Calculated properties

Task: estimate the r2SCAN result for α-Ti.
Answer: density of states within about 0.4 eV of the Fermi energy 1.038 states/eV per atom

Q: What does PBEsol give for Ga2SbAs (Pmn21) (4 + 4 superlattice)?
A: The density is 5.465 g/cm^3, the average distance from each atom to its closest neighbor is 2.514 angstrom, the lattice constant a is 4.166 angstrom, the lattice parameter b is 16.72 angstrom, the length of lattice vector c is 5.864 angstrom and the average distance d$_{avg}$ from Sb to the 4 nearest atoms is 2.617 angstrom.

Task: estimate the WC result for trigonal Cu$_{6}$GaSn (P$\bar{3}$m1) (2/2 superlattice).
Answer: E$_{form}$ -0.05 eV per atom

Q: What does PBE give for trigonal CdNiS$_{2}$ (P3m1)?
A: The lattice constant a is 3.874 angstrom, the length of lattice vector c is 6.405 angstrom, the density is 4.692 g/cm^3, the average distance from each atom to its closest neighbor is 2.322 angstrom and the average distance d$_{avg}$ from Ni to the 4 nearest atoms is 2.279 angstrom.

Task: estimate the LDA result for a sheet of VTe2 (two layers, parallel, Te over V) (remark: doubtful).
Answer: work function 4.91 eV

Task: estimate the LDA (VWN) result for orthorhombic ordered Ta$_{0.5}$Nb$_{0.5}$As$_{0.5}$P$_{0.5}$ (Imm2) (1/1 superlattice).
Answer: density of states within about 0.4 eV of the Fermi energy 0.227 states/eV per atom

Q: What does PBEsol give for tetragonal FePdPt$_{2}$ (P4/mmm)?
A: The E$_{form}$ is -0.15 eV per atom.

Q: What does PBE give for tetragonal MnFeCo (I4mm)?
A: The magnetization M is 2.10 μB per atom.

Task: estimate the PBE result for trigonal ordered Al$_{0.25}$In$_{0.25}$Ga$_{0.5}$Sb$_{0.25}$As$_{0.75}$ (P3m1) (3/3 superlattice).
Answer: theoretical energy band gap 0.00 eV

Task: estimate the WC result for Nb2AsP (Pmm2) (1 + 1 superlattice).
Answer: theoretical energy band gap 0.00 eV

Task: estimate the LAK result for orthorhombic WMo$_{2}$ (Fmmm) (remark: doubtful: it includes the strain energy of another functional's geometry).
Answer: E$_{form}$ 0.02 eV per atom

Task: estimate the RPBE result for hexagonal ordered Hf$_{0.5}$Ti$_{0.5}$N (P$\bar{6}$m2) (remark: doubtful: it includes the strain energy of another functional's geometry).
Answer: E$_{form}$ -1.39 eV per atom

Task: estimate the LDA result for monoclinic ordered Hf$_{0.5}$Zr$_{0.5}$Ta$_{0.5}$Nb$_{0.5}$S$_{4}$ (Pm) (2/2 superlattice) (remark: doubtful: it includes the strain energy of another functional's geometry).
Answer: E$_{form}$ -1.60 eV per atom

Q: What does optB86b-vdW give for a sheet of MoTe2 (two layers, turned 180°, Te over Te)?
A: The conduction band minimum below the vacuum level is 3.96 eV.

Q: What does PBEsol give for hexagonal AgMnO$_{2}$ (P6$_{3}$/mmc)?
A: The density is 7.165 g/cm^3, the average distance from each atom to its closest neighbor is 2.004 angstrom, the lattice constant a is 2.825 angstrom, the length of lattice vector c is 13.06 angstrom and the average distance d$_{avg}$ from Mn to the 6 nearest atoms is 1.924 angstrom.

Q: What does PBEsol give for AgAuNi2Pd2Sn2 (P3m1) (1 + 1 superlattice)?
A: The density of states within about 0.4 eV of the Fermi energy is 0.491 states/eV per atom.